DFT results

formula & symmetry & system & functional & remark & energy of substitution [eV] \\
\hline
ordered CdS$_{0.5}$Se$_{0.5}$ & R3m, no. 160 & phosphorus on the sulfur site (P$_{S}$), sublattice concentration 1/7 & DFT (PBE) & doubtful: it includes the strain energy of another functional's geometry & 2.21 \\
NbSiC2 & P3m1 & Zr substituting for Nb, 1 in 9 & DFT (PBE) & doubtful: it includes the strain energy of another functional's geometry & -0.49 \\
PbPSe$_3$ & P2$_1$/c, no. 14 & sulfur on the selenium site (S$_{Se}$) (site 1 of 3), sublattice concentration 1/24 & revTPSS & doubtful: it includes the strain energy of another functional's geometry & -0.13 \\
stannite copper zinc tin sulphide & - & gallium on the tin site (Ga$_{Sn}$), sublattice concentration 1/4 & PET-OMAD-S (machine-learned potential) & - & -0.78 \\
Al2GaBNP3 & Amm2 & Si substituting for N, 1 in 4 & MACE-MPA-0 (machine-learned potential) & - & 2.78 \\
A15 trimolybdenum silicide & Pm$\bar{3}$n, no. 223 & arsenic on the silicon site (As$_{Si}$), sublattice concentration 1/8 & DFT (PBE) & - & 1.15 \\
ordered RuGe$_{0.75}$Si$_{0.25}$ & R3, no. 146 & gallium on the silicon site (Ga$_{Si}$), sublattice concentration 1/4 & DFT (PBEsol) & - & 0.70 \\
zinc blende Si$_{0.5}$Ge$_{0.5}$ & F$\bar{4}$3m, no. 216 & oxygen on the germanium site (O$_{Ge}$), sublattice concentration 1/16 & DFT (PBEsol) & doubtful: it includes the strain energy of another functional's geometry & -1.30 \\
layered hexagonal aluminium nitride & - & gallium on the aluminum site (Ga$_{Al}$), sublattice concentration 1/16 & PET-MAD-S 1.6 (machine-learned potential) & - & 2.34 \\
ordered In$_{0.2}$Ga$_{0.2}$Al$_{0.6}$N & R3m, no. 160 & lead on the indium site (Pb$_{In}$), sublattice concentration 1/4 & SevenNet-0 (machine-learned potential) & - & 1.83 \\
ordered K$_{0.5}$Li$_{0.5}$TaO$_3$ & R3, no. 146 & barium on the potassium site (Ba$_{K}$), sublattice concentration 1/4 & DFT (PBEsol) & doubtful & -1.51 \\
zinc blende gallium bismide & - & sulfur on the bismuth site (S$_{Bi}$), sublattice concentration 1/16 & DFT (PBEsol) & - & -0.43 \\